With HSE06 hybrid DFT, we obtain for a defect pair of O-site F and Hf-site Y in ferroelectric orthorhombic HfO2 (charge +1, spin 1/2, on the O site with 3 Hf at a mean 2.10 Å, about C1 symmetry, nucleus: Hf with 7 O at 2.04 to 2.22 Å, 2.17 Å from the atom with the most spin) (remark: the electron may be partly the host's own; the isotropic part lacks core polarization) an A_iso(¹⁷⁷Hf) of -20.3 MHz and a ¹⁷⁷Hf anisotropic hyperfine parameter b (A∥ = a + 2b) of 0.71 MHz.